Computed values

compound & symmetry & case & theory & remark & result \\
\hline
InF$_{3}$(01$\bar{1}$2) & - & ligand transfer F* + SiHCl(CH3)2 → Cl* + SiHF(CH3)2, which hands Cl to a top In atom (originally bonded to 6 F), cell area 1.17 nm² & rev-vdW-DF2//r2SCAN+rVV10 & r2SCAN+rVV10 missed its lab check on barriers & activation barrier relative to the adsorbed state 0.21 eV; transition-state energy vs. reactants at infinite separation -0.21 eV; activation energy of the reverse reaction, measured from the adsorbed products 0.88 eV; overall barrier including desorption (largest rise from any state to a later one) 0.38 eV \\
adsorbed SiH$_{4}$ on a bare α-Al$_{2}$O$_{3}$ (0001) surface & - & coverage 0.73 per nm², reacted: split into SiH3 (on Al and O) and H (on Al), 1 Si-H bond opened & r2SCAN+rVV10 & not checked against measurements; other products may be lower & energy change on reactive adsorption of the gas-phase molecule (negative if exothermic) -1.11 eV \\
diffusion of the Ni self-interstitial in bulk Pnma NiSi & - & - & RPBE+D4 & the same calculation in r2SCAN missed its lab check; a path might leave an antisite behind & activation barrier for migration 1.93 eV \\
O-doped Σ5 (210)[001] symmetric tilt grain boundary in fcc Ir & - & interstitial impurity, 3.03 impurity atoms per nm² & PBEsol + Landauer transport & the same calculation in r2SCAN missed its lab check on pure metals' clean boundaries; the solute changed the boundary's structure & solute-induced increase in specific grain boundary resistance 0.195 fΩ m²; AR 0.646 fΩ m²; average probability of electron reflection 57.1 %; G/A (Landauer) 0.8846 ×10¹⁵ S/m² \\
amorphous In-Ga-Zn oxide (In:Ga:Zn = 3:1:2) & - & O atom (bonded to 2 In and 2 Zn at 1.93 to 2.29 Å), defect-free, quenched sample 3 & r2SCAN with semicore states & such values missed their lab check; a learned potential made the glass & NQCC C_Q for ¹⁷O -1.83 MHz \\
silicon nitride & P6$_{3}$/m, hexagonal & structure type: β-Si$_{3}$N$_{4}$, uniaxial loading ⊥ (0001), zero lateral strain & RPBE & - & true stress σ at a tensile strain of 18% 50.5 GPa; true stress σ at a tensile strain of 21% 52.8 GPa; true stress σ at a tensile strain of 24% 53.8 GPa; true stress σ at a tensile strain of 27% 54.1 GPa; true stress σ at a tensile strain of 30% 53.7 GPa; true stress σ at a tensile strain of 33% 52.7 GPa \\
gaseous [Ta(OEt)5]2 & - & - & PBE0-D3(BJ) & - & molecular dipole 0.93 D; HOMO energy level -7.27 eV; calculated ΔE$_{HOMO}$-LUMO 6.94 eV; ZPE 1855.4 kJ mol⁻¹; standard entropy S° at 298 K 1122 J/(mol K); harmonic vibrational frequency of the most intense IR band 1186 cm^-1 \\
MoOF* → MoF* + O* on Mo(110) precovered with 6.2 O/nm² & - & A = 1.12 nm² & RPBE//rev-vdW-DF2 & the layer rearranges into a higher form than its reference, and a lower one may exist & forward activation barrier from the adsorbed reactant 0.74 eV; transition-state energy relative to that on the clean surface, both referenced to the gas phase 1.04 eV \\
methylated amorphous SiO2 (a model of SiOCH), with 2.8 Si-CH3 and 1.4 OH per nm², carrying the product of O-H* + Ru(PhEt)(Et-chd) → O-Ru(PhEt)(Et-chd·H)* & - & reaction Ru(PhEt)(Et-chd·H)* + H2 → RuH(PhEt)(Et-chd·H)* + H* (with that H on an atom that held the fragment), supercell area of 1.45 nm² & r2SCAN+rVV10 & not checked against measurements; a lower path may exist; one patch of a glass that a learned potential made; the slab may have a lower form & activation energy from the adsorbed state 1.16 eV; E$_{TS}$ − E(separated reactants) 1.11 eV \\
planar-constrained hexagonal h-AlN with 25% of the cations replaced by Mg and 8.33% by Mo & - & stress-free, Al$_{32}$Mg$_{12}$Mo$_{4}$N$_{48}$ SQS supercell, one configuration & HSE06 on r2SCAN+rVV10 geometries & not checked against measurements & valence-band-edge shift from the wurtzite phase, referenced to the anions 0.03 eV; ΔE$_{c}$ relative to wurtzite (anion-aligned) -0.41 eV \\
amorphous-phase HfSiO$_{4}$ & - & one Kr atom, lowest-energy site in one cell, centered 2.97 Å from the nearest atom of the pristine glass, shortest contact Kr–O 3.08 Å & rev-vdW-DF2 on r2SCAN+rVV10 geometries & not checked against measurements; a learned potential made the glass & ΔE$_{sol}$ (free gas → dissolved state, negative if exothermic) -0.12 eV \\
rebonded SB steps on clean Si(001)-(2×1) & - & reaction SiHCl(g) → SiHCl* (addition to dangling bonds; the Si atom bridges the two sites) at the two atoms of the upper terrace's last dimer (bare Si and bare Si), surface supercell of 4.73 nm² & rev-vdW-DF2//r2SCAN+rVV10 & not checked against measurements; the steps were kept buckled, though a level form with spins is lower in some methods & reaction energy relative to the separated reactants -2.79 eV \\
coherent epitaxial Ir film on V(100) & - & - & r2SCAN+rVV10 & - & ε$_{∥}$ vs. own fcc (100) (+ tensile, − compressive) 9.7 %; equi-biaxial in-plane strain referenced to volume-matched bcc (100) (positive = tensile) -2.2 % \\
gaseous WO2F⁺ & - & singlet, cation of: fluorodioxotungsten & ωB97X-D3(BJ) & - & W–O interatomic distance (central atom to ligand) 1.663 angstrom; distance between the tungsten and fluorine atoms 1.813 angstrom; angle subtended at W by F and O 107 degrees; O–W–O valence angle 104 degrees \\
Ti(0001) at a terrace loading of 7.6 F/nm² & - & etch step *TiF + *F → TiF2(g) (the Ti is an adatom, and takes F from the terrace), cell area 1.19 nm² & rev-vdW-DF2//r2SCAN+rVV10 & not checked against measurements; its electronic state is in doubt; r2SCAN+rVV10's magnetism here may be an artefact; the initial surface has a lower form; the open-shell product is less sure & reaction energy to the separated products 4.29 eV \\
silicon nitride wet-etch step in which H2O cleaves the Si-N bond of the model cluster Si(OH)$_{3}$-N(SiH$_{3}$)$_{2}$ in aqueous solution & - & associative route in pure H₂O, 3 explicit waters in addition to the reactants & DLPNO-CCSD(T)/CBS//B3LYP-D4 plus ωB97M-V/SMD solvation & this method missed its lab check; the change with temperature is unreliable; ωB97M-V's Si-N barriers are far below those from measured etch rates & common logarithm of the transition-state theory (TST) rate per bond per second in pure water at 80 °C -5.8; common logarithm of the transition-state theory (TST) rate per bond per second in pure water at 160 °C -4.3 \\